Simulation summary

- CoPt5Ni6 (Immm): DFT (r2SCAN) formation energy from the elements -0.11 eV atom⁻¹
- ZrCr₃Mo₃P₄ (P6̄m2): AM05 (remark: doubtful: it includes the strain energy of another functional's geometry) formation energy from the elements -0.60 eV atom⁻¹
- PbSnSe2 (P4/nmm): rev-vdW-DF2 (remark: doubtful: it includes the strain energy of another functional's geometry) formation energy from the elements -0.50 eV atom⁻¹
- RhNiCu₂ (R3̄m): hybrid DFT (HSE06) (remark: doubtful: it includes the strain energy of another functional's geometry) formation energy from the elements 0.01 eV atom⁻¹